DFT results

[r2SCAN+rVV10] Sn₂SeBr₂ (space group C2/m): total magnetic moment per atom = 0.00 μ_B/atom
[r2SCAN] BeO (space group F4̄3m): total magnetic moment per atom = 0.00 μ_B/atom
[r2SCAN] LiBaLuF6 (space group P312): total magnetic moment per atom = 0.00 μ_B/atom
[r2SCAN] BaGa₂SnSe₆ (space group P1): total magnetic moment per atom = 0.00 μ_B/atom
[r2SCAN+rVV10] KAl₂As₂ (space group R3̄m): total magnetic moment per atom = 0.00 μ_B/atom
[r2SCAN] CaMg2Pt (space group Cmcm): total magnetic moment per atom = 0.00 μ_B/atom
[HSE06+D3] HfSe₂ (space group R3̄m): total magnetic moment per atom = 0.00 μ_B/atom
[r2SCAN] Ni₃Si₇P₁₀ (space group Cm): total magnetic moment per atom = 0.00 μ_B/atom
[r2SCAN+rVV10] HgPb₅Bi₂ (space group Pmm2): total magnetic moment per atom = 0.00 μ_B/atom
[r2SCAN] KCu4In4 (space group I4/m): total magnetic moment per atom = 0.00 μ_B/atom
[r2SCAN] Hf₂CoP (space group Pmmn): total magnetic moment per atom = 0.00 μ_B/atom
[r2SCAN] BaPt₂Ga₂ (space group I4/mmm): total magnetic moment per atom = 0.00 μ_B/atom
[r2SCAN] ScPd2Ga (space group Fm-3m): total magnetic moment per atom = 0.00 μ_B/atom
[r2SCAN] corundum-type Mg₄Nb₂O₉: total magnetic moment per atom = 0.00 μ_B/atom
[r2SCAN+rVV10] NaAgSe (space group Pnma): total magnetic moment per atom = 0.00 μ_B/atom
[r2SCAN+rVV10] LiC8 (space group P-3m1): total magnetic moment per atom = 0.00 μ_B/atom